Calculated properties

Ti2P [Pnnm], (031) surface by r²SCAN → surface energy 2.07 J/m²